Calculated properties

We ran DFT (PBEsol) on InAl3N2As2 in Cm and found that its heat of formation is -0.4 eV per atom.

We ran WC on Rb5CuO2Te in P4/mmm (remark: doubtful: it includes the strain energy of another functional's geometry) and found that its heat of formation is -1.0 eV per atom.

When Ga5PSb4 in Cm is calculated with DFT (r2SCAN), the heat of formation is -0.3 eV per atom.

We ran SevenNet-l3i5 (machine-learned potential) on ScIrCoIn in F-43m and found that its heat of formation is -0.5 eV per atom.

When BaCuInSn in R3m is calculated with rev-vdW-DF2, the heat of formation is -0.3 eV per atom.

When MoCu in Pmma is calculated with DFT (LDA), the heat of formation is 0.2 eV per atom.

We ran LAK on HfZr4Zn in P4/mmm (remark: doubtful: it includes the strain energy of another functional's geometry) and found that its heat of formation is 0.0 eV per atom.

We ran DFT (LDA) on SnZr2Se3Te3 in Cm (remark: doubtful: it includes the strain energy of another functional's geometry) and found that its heat of formation is -0.8 eV per atom.